DFT results

Within RPBE//rev-vdW-DF2, the reaction Ir(EtCp)(chd)* → Ir(cyclo[CH2CHCHCHCHCH])(EtCp)* + H* on Ir(111) precovered with 5.0 O per nm² (1.61 nm² cell, chd: 1,3-cyclohexadiene) is found to have a change in apparent activation energy relative to the clean surface, both measured from the gas phase of 0.03 eV.
the reaction Ru(EtCp)2* → Ru(cyclo[C(CH2CH3)CCHCHCH])(EtCp)* + H* on Ru(10-15) precovered with 5.9 O per nm² (surface cell area 1.69 nm²) was studied in RPBE//rev-vdW-DF2 (remark: the layer rearranges into a higher form than its reference, and a lower one may exist; the search may have missed a lower arrangement of the layer; it binds differently on the clean surface), where its change in apparent activation energy relative to the clean surface, both measured from the gas phase equals 1.10 eV.
the HCOOH* → HCO* + OH* elementary step on rhodium (211) with 1.7 acac ligands per square nanometre (1.78 nm² cell, acac: acetylacetonate) was studied in RPBE//rev-vdW-DF2 (remark: the clean surface's cell may differ in width), where its change in apparent activation energy relative to the clean surface, both measured from the gas phase equals -0.03 eV.
the reaction AlI3* → AlI2* + I* on Al-terminated γ-TiAl(110) precovered with 8.8 Cl per nm² (surface cell area 1.37 nm²) was studied in RPBE//rev-vdW-DF2 (remark: the layer has a lower arrangement that the search missed; the surface itself rearranges; the layer rearranges into a higher form than its reference, and a lower one may exist; the search may have missed a lower arrangement of the layer; may include a further rebuilding of the surface; the layer is metastable; the clean surface's value is doubtful; it binds differently on the clean surface), where its change in apparent activation energy relative to the clean surface, both measured from the gas phase equals 1.65 eV.
Within optB88-vdW//rev-vdW-DF2, the decomposition of MoOCl4* to MoOCl3* + Cl* over silicon-terminated Mo3Si(110) with preadsorbed hydrogen (14.8 atoms/nm²) (surface cell area 1.35 nm²) (remark: the same calculation in rev-vdW-DF2 missed its lab check on clean surfaces' barriers; the saddle has no imaginary mode on a rigid slab; the layer rearranges into a higher form than its reference, and a lower one may exist) is found to have a change in apparent activation energy relative to the clean surface, both measured from the gas phase of 0.76 eV.
the reaction Ru(acac)3* → Ru(acac)2* + acac* on Al-terminated RuAl(100) precovered with 22.3 Ru per nm² (1.61 nm² cell, acac: acetylacetonate) was studied in rev-vdW-DF2 (remark: this method missed its lab check on clean surfaces' barriers; the barrier may be too high, as the path starts above the reactants' lowest state; the search may have missed a lower arrangement of the layer; the clean surface's value is doubtful; only an estimate, as no saddle converged; it binds differently on the clean surface), where its change in apparent activation energy relative to the clean surface, both measured from the gas phase equals -3.86 eV.
CH3CH2I(ads) → C2H5(ads) + I(ads) on Mo(110) at a (CH3)3CN precoverage of 2.9 nm⁻² (surface cell area 1.75 nm²) was studied in optB88-vdW//rev-vdW-DF2 (remark: the same calculation in rev-vdW-DF2 missed its lab check on clean surfaces' barriers; the clean surface's cell may differ in width), where its change in apparent activation energy relative to the clean surface, both measured from the gas phase equals 0.42 eV.